DFT results

According to r2SCAN meta-GGA, an O atom (bonded to 1 In, 1 Ga and 1 Zn; 2.37 Å from the defect) at interstitial H (charge -1; as a hydroxyl; nearest metals Zn at 2.4 Å, Ga at 2.6 Å, In at 2.6 Å, In at 2.7 Å and Ga at 2.9 Å) in reduced-density amorphous InGaZnO4 (ρ = 5.24 g cm⁻³) (remark: such values missed their lab check; a learned potential made the glass; metals trap two of the electrons, and in HSE06 such forms are almost never as stable as charge +1) has a quadrupole coupling C_Q of ¹⁷O of 4.95 MHz and a field-gradient asymmetry η of 0.87.